First-principles data

Task: estimate the HSE06 + spin-orbit coupling result for the junction between InGaAs (In fraction 0.4375) and In0.4375Al0.5625As0.375P0.625 grown on GaAs(001).
Answer: CBO (In0.4375Al0.5625As0.375P0.625 relative to In0.4375Ga0.5625As) 0.554 eV, VBO (In0.4375Ga0.5625As relative to In0.4375Al0.5625As0.375P0.625) 0.680 eV, calculated energy gap of In0.4375Ga0.5625As 0.784 eV and calculated energy gap of In0.4375Al0.5625As0.375P0.625 2.02 eV

Q: What does r2SCAN+rVV10 with HSE06 band edges give for SrS2(001) (I4/mcm) on a BaS(100) (Fm-3m) substrate?
A: The VBO (SrS2 relative to BaS) is -0.862 eV and the CBO (SrS2 relative to BaS) is -1.55 eV.

Q: What does r2SCAN+rVV10 give for a Ga2Te5(121) (I4/m)/CuI(100) (F-43m) stack?
A: The work per unit area to separate the interface into two free surfaces is 0.312 J/m2, the closest atomic contact across the interface is 2.44 Å and the interface dipole is -0.768 eV.

Task: estimate the HSE06 + spin-orbit coupling result for the junction between InGaAs (In fraction 0.0625) and Al0.4375Ga0.5625As0.8125Sb0.1875 grown on GaAs(001).
Answer: CBO (Al0.4375Ga0.5625As0.8125Sb0.1875 relative to In0.0625Ga0.9375As) 0.394 eV, VBO (In0.0625Ga0.9375As relative to Al0.4375Ga0.5625As0.8125Sb0.1875) -0.0399 eV, calculated energy gap of In0.0625Ga0.9375As 1.19 eV and calculated energy gap of Al0.4375Ga0.5625As0.8125Sb0.1875 1.55 eV

Task: estimate the r2SCAN+rVV10 result for a (010)-oriented SnCu2Te3 surface (Imm2, No. 44).
Answer: electron work function 4.55 eV

Q: What does r2SCAN+rVV10 with HSE06 band edges give for Cmcm Ca3VN3(100) on P42/nmc HfO2(100), fit 2?
A: The VBO (Ca3VN3 relative to HfO2) is 3.21 eV and the CBO (Ca3VN3 relative to HfO2) is -1.19 eV.

Q: What does r2SCAN+rVV10 give for a ZrO2(001) (P42/nmc)/HfZrO4(001) (P21) [ferroelectric hafnia (100)] stack?
A: The work per unit area to separate the interface into two free surfaces is 3.48 J/m2, the closest atomic contact across the interface is 2.13 Å and the interface dipole is -0.139 eV.

Q: What does r2SCAN+rVV10 give for R-3m Th3N4(01-15) on P63mc CdSe(10-10)?
A: The work per unit area to separate the interface into two free surfaces is 0.896 J/m2, the closest atomic contact across the interface is 2.18 Å and the interface dipole is -1.30 eV.